First-principles data

With PBEsol, we obtain for a neutral chlorine-site vacancy in Cs$_2$CoNiCl$_6$ (space group P$\bar{3}$m1, #164) (30-atom supercell, elemental reference states) (remark: doubtful: it includes the strain energy of another functional's geometry) a defect formation energy of 2.2 eV.

With revPBE+SOC, we obtain for a neutral S vacancy in Hf2SSe2Te (space group P3m1) (24-atom cell, from the pure elements) (remark: doubtful: it includes the strain energy of another functional's geometry) a defect formation energy of 3.8 eV.